Task: estimate the rev-vdW-DF2//r2SCAN+rVV10 result for an inhibitor layer of 1-octanethiol (bound by OctSH + OH* → C8H17S* + H2O) on amorphous HfO2 with 6.7 OH per nm² (1.19 nm² cell) (remark: r2SCAN+rVV10 missed its lab check on layers' densities and losses; one patch of a glass that a learned potential made).
Answer: reaction energy per added molecule from 0 to 0.8 per nm² -0.44 eV

Task: estimate the r2SCAN+rVV10 result for the reaction [C4H9S]* + ZnEt2 → Et* + [C4H9S]ZnEt (ZnEt2 = diethylzinc) at a full inhibitor layer of butanethiol (bound by BuSH → C4H9S* + ½ H2; 5.6 per nm²), less one molecule per cell, on clean TiN(100) (supercell area of 1.78 nm²) (remark: the reference layer relaxed to a lower form).
Answer: net Bader charge of the reacting Ti atom at the TS 1.93 e, net Bader charge of the reacting S atom at the TS -0.59 e, net Bader charge of the reacting Zn atom at the TS 0.85 e and net Bader charge of the reacting C atom at the TS -0.50 e